First-principles data

tetragonal PdCd8Zn7Sn16Sb32 (P-4, No. 81) by r2SCAN+rVV10 → density ρ 5.77 g/cm3, E_compound − E_competing phases 25 meV/atom, cohesion energy 2.74 eV per atom, density of states at the Fermi energy 0.19 per eV per atom